Calculated properties

rev-vdW-DF2 run on N₂H₄(ads) → NH₂NH(ads) + H(ads) on Mo(321) at a Cl precoverage of 7.2 nm⁻², A = 1.11 nm² finished: TS N···H distance (bond cleavage) = 1.37 angstrom, transition-state imaginary-mode wavenumber with immobile slab atoms, sign dropped = 1231 cm^-1, q_ads(TS), net Bader charge = -0.30 e, ΔE_ZPE‡ for the forward reaction = -0.19 eV
rev-vdW-DF2 run on IrF₆ on B-precovered Ir(211) (3.7 B/nm²), A = 1.09 nm² (remark: this method missed its lab check on clean surfaces) finished: surface binding energy of the adsorbate, Eb (negative if bound) = -4.23 eV
TASK on r²SCAN geometries run on Te-doped Si₃Ge (P-4m2, 1.56% of Ge sites substituted, 1.9×10²⁰ cm⁻³), ordered-alloy model without spin-orbit coupling, periodic arrangement of neutral dopant atoms, undoped bulk r2SCAN cell dimensions (remark: not checked against measurements; its carriers are neither clearly free nor bound; the conduction band edge is ill-defined) finished: shift with doping of the lowest-lying state of the split conduction band minimum (CBM) = -0.172 eV, spectral weight of the lowest level of the split conduction band edge = 81 %, shift of the second-lowest split CBM level upon doping = 0.285 eV, spectral weight of the second-lowest sublevel of the split CBM = 13 %
DFT-r2SCAN run on baddeleyite-type HfO₂, complex of an interstitial Cu atom and S at the O position, q = -1, 3-fold coordinated O site, host O–Hf bond lengths 2.04–2.14 Å (remark: such values missed their lab check) finished: O 1s XPS binding energy shift from the pristine host (initial-state approximation, one atom 2.6 Å away from the defect center) = -0.06 eV, initial-state O 1s BE shift vs. pristine bulk (one atom at 2.7 Å from the defect center, lower-valued of 2 distinct environments there) = -0.15 eV, initial-state O 1s core-level shift (CLS, binding-energy scale) from pristine bulk for one atom in the shell 2.7 Å from the defect center, higher in value of the shell's 2 site classes = 0.48 eV, O 1s XPS binding energy shift from the pristine host (initial-state approximation, one atom 2.9 Å away from the defect center) = -0.16 eV, O 1s XPS binding energy shift from the pristine host (initial-state approximation, one atom 3.0 Å away from the defect center) = 0.03 eV, initial-state O 1s BE shift vs. pristine bulk (one atom at 3.2 Å from the defect center, lower-valued of 2 distinct environments there) = -0.51 eV
ωB97M-V/C-PCM//B3LYP-D4 run on reaction HF + GeH(OH)(SiH₃)₂ → H₂O + GeHF(SiH₃)₂ in aqueous solution, purely implicit solvation in pure water, undissociated molecules at 1 M (remark: checked against only a few measurements) finished: ΔG of reaction (25 °C) = -30.6 kJ mol⁻¹
CCSD(T)//ωB97X-D3(BJ) run on gas-phase dissociation nacnac → CH3NC(CH3)CHC(CH3)NCH2 + H, parent molecule: the neutral radical of the N,N'-dimethyl-2,4-pentanediiminato ligand (remark: not checked against measurements) finished: bond dissociation energy at 0 K = 1.98 eV
DFT-HSE06 run on wurtzite AlN in P6₃mc, complex of an Al-site vacancy and Zr at the Al position, charge -1, spin 1/2, about C1 symmetry, nucleus: Al with 4 N at 1.86 to 1.89 Å, 1.89 Å from the atom with the most spin (remark: the isotropic part lacks core polarization) finished: principal ²⁷Al hyperfine coupling of smallest magnitude = -23.3 MHz, intermediate-magnitude principal value of the ²⁷Al hyperfine tensor = -26.8 MHz, largest-magnitude principal value of the ²⁷Al hyperfine tensor = -27.3 MHz
DD-PBE0 on HSE06 geometries run on zinc-blende GaAs in F-43m, N on As's site next to S on As's site, charge 0, spin 1/2, about Cs symmetry, nucleus: Ga with 1 N at 2.05 Å and 3 As at 2.48 to 2.51 Å, 3.38 Å from the atom with the most spin (remark: this charge is never the stable one; probably depends on the cell's size) finished: site spin magnetisation (Voronoi-cell integration) = 0.038 electrons
DFT-HSE06 run on anatase TiO2 in I41/amd, Ni on Ti's site, charge +1, spin 1/2, about Cs symmetry, nucleus: O with 1 Ni at 1.84 Å and 2 Ti at 1.95 to 1.97 Å, 3.65 Å from the atom with the most spin (remark: a lower, rearranged state exists) finished: site-projected net spin of p character (PAW sphere) = -0.014 electrons
RPBE//rev-vdW-DF2 run on decomposition of AlH(CH₃)₂* to AlH(CH₃)* + CH₃* on N(CH₃)₂-covered Al/Sc-terminated Al₃Sc(111) at 4.3 N(CH₃)₂/nm², A = 1.16 nm² (remark: the layer rearranges into a higher form than its reference, and a lower one may exist; the barrier may be far too high, as the path may not begin at the reactant's lowest pose; the surface itself rearranges) finished: transition-state energy relative to the separately adsorbed products = 2.00 eV
harmonic transition-state theory on r²SCAN+rVV10//rev-vdW-DF2 run on cyclo[CH₂CH₂CH₂CH₂CH₂CH](ads) → cyclo[CH₂CH₂CH₂CH₂CHCH](ads) + H(ads) on Mo/Si-terminated MoSi₂(110) (tetragonal phase) (remark: the same calculation in rev-vdW-DF2 missed its lab check on barriers; the barrier may be too low, as DFT didn't follow the whole path) finished: log10 of the forward rate coefficient in s⁻¹ at 200 °C = 6.4, log10 of the forward rate coefficient in s⁻¹ at 300 °C = 7.7, log10 of the forward rate coefficient in s⁻¹ at 400 °C = 8.5, common logarithm of the rate constant of the back reaction in s⁻¹ per site, at 300 °C and unit coverages = 4.2
transition-state theory on r²SCAN+rVV10 run on amorphous SnO2, reaction Sn-O + NH3 → Sn-NH2 + H-O of one molecule with one Sn-O bond, at one 2.12 Å bond picked as typical, with the attacked Sn bonded to 6 O, and the leaving O to 4 Sn at angles of 95°, 100° and 117° to the bond (remark: not checked against measurements; a learned potential made the glass; other bonds change too; may be several orders of magnitude too high; the search is unsure in glasses with a metal; includes the molecule's move from another atom, where it may react more easily; no tunnelling or back reaction) finished: log10 of the reaction rate constant k in s⁻¹ at 25 °C, starting from the molecular precursor state beside the bond = -0.8
PBE0-D3(BJ)/SMD//B3LYP-D4 run on aqueous reaction of water with the SiCN model cluster SiF₃-NHSi(CH₃)₃ that breaks the Si–N bond, associative mechanism, in pure water, 3 extra water molecules treated explicitly (remark: this method missed its lab check; rough, as its top isn't a saddle; ωB97M-V's Si-N barriers are far below those from measured etch rates) finished: ΔG‡(25 °C, largest rise from reactants or any earlier minimum) = 30.4 kJ mol⁻¹, log10 of the Eyring rate constant per bond (s⁻¹) in pure water at 25 °C = 7.5
HSE06 on r²SCAN+rVV10 geometries run on polar orthorhombic (Pca21) ZrO2 with N on 1.56% of the anion sites and H on 1.56% of the anion sites, stress-free, Zr32O62NH cell, uniform polarization reversal with oxygen crossing the cation planes, through Pbcm finished: computed Eg (at the transition state) = 4.97 eV
DFT-r2SCAN run on diffusion of the substitutional Cl–Al-vacancy pair along the Σ3 (111)[1-10] STGB of CsCl-type RhAl (remark: not checked against measurements) finished: segregation energy relative to the same defect in bulk RhAl (negative = favourable) = -1.87 eV
DFT-r2SCAN run on hexagonal Ti₅Si₃ in P6₃/mcm, one H atom captured by the Ti monovacancy, energetically most favorable Ti site, H adjacent to 5 Ti finished: lowest of the three local vibrational mode energies of H (host atoms fixed) = 77 meV, intermediate ħω of the three localized H modes in a rigid host lattice = 86 meV, energy of the highest of the three local vibrational modes of H in a frozen host lattice = 126 meV
rev-vdW-DF2 run on reaction SiHCl₃* → SiHCl₂* + Cl* on Si-terminated NiSi₂(111) precovered with 5.2 CH₂CHCH₂ per nm², A = 1.15 nm² (remark: this method missed its lab check on clean surfaces' barriers; the layer has a lower arrangement that the search missed; the surface itself rearranges; the search may have missed a lower arrangement of the layer; the barrier may be too low, as DFT didn't follow the whole path) finished: energy of the activated complex relative to the reactant in the gas phase = 1.69 eV
DFT-r2SCAN run on hexagonal SiC in P6₃mc, vacancy on the C sublattice at the Si core of the vacancy-type Frank partial, 4H, 1/4[0001] Burgers vector, ⟨11-20⟩ line, (0001) fault, lowest core configuration found, one defect per 12.3 Å of dislocation line (remark: this method missed its lab check in Si; may include the metastable core's own relaxation) finished: binding energy to the dislocation (positive = attractive) for a mid-gap Fermi level, charge state 0 at the core and +2 in the bulk = 2.97 eV, segregation energy to the dislocation for charge state +2, sign chosen so that positive means attraction = 1.89 eV, segregation energy to the dislocation for charge state +1, sign chosen so that positive means attraction = 2.51 eV, segregation energy to the dislocation for charge state 0, sign chosen so that positive means attraction = 2.99 eV
PBEsol ΔSCF on r²SCAN geometries run on zinc-blende ZnSe, complex of In at the Zn position and Al at the Zn position, charge 0, atom: Al with 4 Se at 2.45 to 2.58 Å and 1 In at 2.76 Å, part of the defect (remark: such values missed their lab check, which had only other elements) finished: Al 2p BE shift referenced to the aluminum-on-zinc defect with charge +1 = -0.70 eV
RPBE on r²SCAN geometries run on Mo2N in I41/amd, Y on Mo's site (remark: not checked against measurements; the host's order may not be its lowest; the perfect host can distort, which makes this less sure; may not be converged with the cell's size) finished: dissolution energy of Y with elemental bulk Y and Mo as reference states = -1.10 eV
r²SCAN on rescaled PBEsol geometries run on hexagonal Co in P6₃/mmc, decohesion at a (0001) layer of tantalum atoms substituting for cobalt, 4.78 Ta atoms/nm² (1 per 4 primitive surface cells), charge-neutral supercell, cleaved between atomic layers 1.98 Å apart (remark: not checked against measurements) finished: change in work of separation per Ta solute atom vs. the undoped crystal, without surface relaxation = 0.10 eV, rigid-block cohesive strength estimated at the separation of maximum traction in PBEsol = 33.6 GPa, peak traction change Δσ_max/σ_max,0 relative to the pure crystal (estimated at the PBEsol peak opening) = -3.2 %
HSE06+D3(BJ) run on O vacancy near the interface of amorphous SiO₂ on one-layer MoS₂, at a depth of 3.5 Å in amorphous SiO₂ from interface 2, 2-fold coordinated by Si (remark: one site in one model; a metastable level; includes a wider rearrangement of the stack; not converged with the cell's size; this method missed its lab check) finished: (+2/+1) charge transition level above the VBM of monolayer MoS₂ = 0.71 eV, trap depth ε(+2/+1) below the monolayer MoS₂ CBM = 1.41 eV, thermodynamic transition level ε(+2/+1) relative to the valence band maximum of amorphous SiO₂ = 3.46 eV, CTL (+2/+1) depth below the a-SiO₂ CBM = 4.01 eV, (+1/0) charge transition level above the VBM of monolayer MoS₂ = 0.01 eV, trap depth ε(+1/0) below the monolayer MoS₂ CBM = 2.11 eV
one-shot HSE06 on r²SCAN+rVV10 orbitals and geometries run on M-phase (P21/c) Hf₀.₅Zr₀.₅O₂ (001) film with 6 layers of metal ions and vacuum on both sides, Hf and Zr in alternate planes, 2×1 cell, bare, doped with 2 In for Hf and 1 O vacancy per 53 Å² cell, dopants in the outermost cation layer at the face with the lower vacuum level before doping (remark: the same calculation in r2SCAN+rVV10 missed its lab check) finished: In segregation energy relative to the film center, negative when favorable = -0.897 eV per In
harmonic transition-state theory on optB88-vdW//rev-vdW-DF2 run on elementary step Al(CH₃)₂Cl* → Al(CH₃)₂* + Cl* on the Al-terminated (110) surface of Al₃Ti at a preadsorbed Al coverage of 17.1 nm⁻², A = 1.4 nm² (remark: the same calculation in rev-vdW-DF2 missed its lab check on clean surfaces' barriers; may be too fast, as any rise to the separated fragments isn't counted) finished: log10 of the forward rate coefficient in s⁻¹ at 200 °C = 8.9, log10 of the forward rate coefficient in s⁻¹ at 300 °C = 9.6, log10 of the forward rate coefficient in s⁻¹ at 400 °C = 10.2, log₁₀ of the surface reaction probability per collision from the gas phase at 300 °C = 0.0
LAK on r²SCAN geometries run on amorphous In-Ga-Zn oxide (In:Ga:Zn = 1:1:2), O atom (bonded to 1 Ga and 2 Zn; to 2 Ga and 1 Zn without the defect; 3.49 Å from the defect) at interstitial H (charge +1; as a hydroxyl; nearest metals Ga at 2.5 Å, Zn at 2.6 Å, Ga at 2.7 Å, In at 2.7 Å and In at 2.8 Å) (remark: such values missed their lab check; a learned potential made the glass; includes a lasting rearrangement of the glass) finished: oxygen-17 quadrupolar coupling C_Q = 4.96 MHz
B3LYP-D4/C-PCM run on the first transition state in the aqueous cleavage of the Si-N bond of Si(OH)3-NHSiH3 (a cluster model of silicon nitride) by HF, 1 further explicit water, etchant at 1 mol/L, associative path; at this point: Si-F forms finished: Si–N distance to the leaving group = 1.845 angstrom, absolute value of the imaginary frequency = 197 cm^-1, internuclear distance of the nascent Si–F bond = 2.342 angstrom, ∠(forming bond, bond to LG) = 74 °
DFT-r2SCAN run on amorphous 10:1:1 indium-gallium-zinc oxide, O atom (bonded to 2 In and 1 Zn; 3.41 Å from the defect) at interstitial H (charge +1; as a hydroxyl; nearest metals In at 2.6 Å, Ga at 2.7 Å, In at 2.7 Å, In at 3.3 Å and In at 3.4 Å) (remark: such values missed their lab check; a learned potential made the glass; includes a lasting rearrangement of the glass) finished: oxygen-17 quadrupolar coupling C_Q = 4.93 MHz, EFG asymmetry parameter η = 0.45
optB88-vdW//rev-vdW-DF2 run on AlH3(N(CH3)3) adsorbed on Al-terminated Al3Ta(110) precovered with 7.2 Cl per nm², A = 1.4 nm² (remark: the same calculation in rev-vdW-DF2 missed its lab check on clean surfaces; the surface itself rearranges; an adsorbed state may be short-lived; the layer has a lower arrangement that the search missed; may include a further rebuilding of the surface) finished: surface binding energy of the adsorbate, Eb (negative if bound) = -1.61 eV
DFT-PBEsol run on F diffusion along the coincidence interface of Cu(111) with N-terminated WC-type TaN(0001), matched at 4:3 surface cells, rotated by 30°, TaN strained by -0.6% and -0.6% (remark: the same calculation in r2SCAN missed its lab check; an idealized interface; some host atoms leave their sites in the lowest form) finished: diffusion barrier of interstitial F along [-101] = 0.18 eV, diffusion barrier of interstitial F along [1-21] = 0.18 eV
r²SCAN+rVV10 run on h-BN-like Al₀.₇₅Sc₀.₂₅N with 6.25% Zr and 2.08% compensating vacancies on the cation sublattice, constrained to be planar, Al₃₂Sc₁₂Zr₃N₄₈ SQS supercell, one configuration, coherent with wurtzite (0001) at -3% biaxial strain finished: mean Bader charge on Al atoms = 2.51 e, mean Bader charge on Sc atoms = 1.85 e, mean Bader charge on Zr atoms = 2.30 e, mean Bader charge on N atoms = -2.28 e
DFT-PBEsol run on rutile GeO₂ in P4₂/mnm, S diffusing interstitially, path: the lowest for long-range travel along one line, charge 0 (remark: a rival form or path lies close; not checked against measurements) finished: lowest eigenvalue of the saddle-point elastic dipole tensor relative to the orientation-averaged ground state (positive for lattice expansion) = -6.8 eV, ΔP2 (ΔP1 ≤ ΔP2 ≤ ΔP3), principal values of the saddle-point elastic dipole minus the orientation-averaged ground-state dipole, positive = expansive = -3.1 eV, largest eigenvalue of ΔPij = Pij(saddle) − ⟨Pij(ground state)⟩ averaged over orientations (positive for lattice expansion) = 8.0 eV
LAK on r²SCAN geometries run on amorphous 2:1:2 indium-gallium-zinc oxide, Zn atom (bonded to 4 O at 1.91 to 2.00 Å) (the lower in coupling of 2 such), quenched, defect-free, sample ID 5 (remark: such values missed their lab check; a learned potential made the glass) finished: QCC C_Q for Zn-67 = -18.6 MHz